First-principles data

crystal & symmetry & system & method & remark & result \\
\hline
tetragonal AgCu2AuSn2 & I4mm & shear strain of +1.8% between the [110] and [001] directions & PET-OMat-S (machine-learned potential) & doubtful: the result may have an error that comes from the set-up or the analysis; without LO-TO splitting & highest-frequency Γ mode without LO–TO splitting 169 cm⁻¹ \\
Ga2Al4PNAs4 & Cm & - & LAK & - & CBM effective mass 0.17 m_e \\
trigonal TiMo3S5Te3 & P3m1 & - & GAM & - & computed band gap 0.00 eV \\
tetragonal HfRhCuSi2 & I-4m2 & - & DFT (r2SCAN) & - & computed band gap 0.00 eV \\